According to a dielectric-dependent hybrid+SOC, the PbHf₀.₇₅Sn₀.₂₅O₃/BiYO₃ heterojunction, coherently strained to (001)-oriented PbHf₀.₇₅Sn₀.₂₅O₃ (remark: this method failed a lab check: barrier for electrons) has a conduction band offset ΔE_c (positive if lower in PbHf₀.₇₅Sn₀.₂₅O₃) of 0.433 eV.
At the DFT (r2SCAN) level, a BaSi contact to Si (110) shows an interface energy of 0.77 J m⁻².
According to r2SCAN with HSE06 band edges, a ScGa₃ contact to ZnO (0001) (remark: this method failed its lab check) has an electron Schottky barrier of -0.67 eV and a hole Schottky barrier of 3.17 eV.
At the hybrid DFT (HSE06) level, Al in place of Si at the interface of IrSi(001) on Si(111) (1.3×10¹⁴ per cm²) (remark: another sort of site lies lower; an idealized interface; the same calculation in r2SCAN failed its lab check) shows a dopant-induced shift of the electron Schottky barrier of -0.19 eV.
At the r2SCAN+rVV10 level, Ir(111) on Sc2O3(110) (bixbyite structure) shows an equilibrium interfacial distance d_0 of 1.97 angstrom.
According to r2SCAN+rVV10 with HSE06 band edges, the Ca₃WO₆ (001) [P2₁/c]/SrBi₂Ta₂O₉ (100) [Cmc2₁] heterointerface has a valence band offset ΔE_v (positive if lower in SrBi₂Ta₂O₉) of -0.15 eV and a conduction band offset ΔE_c (positive if lower in SrBi₂Ta₂O₉) of 0.73 eV.
At the r2SCAN+rVV10 level, MgF₂ (100) [P4₂/mnm] on a TiC (100) [Fm3̄m] substrate (remark: an idealized interface; this method failed its lab check) shows a static (relaxed-ion) inverse interfacial capacitance of -1.4 m²/F and an interface contribution to EOT (relaxed ions) of -0.5 angstrom.
At the r2SCAN+rVV10 level, NiSi (111) [Pnma] on a Ti₃SiC₂ (101̄2) [P6₃/mmc] substrate shows a work of separation per unit area of 3.22 J m⁻², a shortest distance across the interface of 1.84 angstrom and a work function of NiSi minus that of Ti₃SiC₂ of 0.18 eV.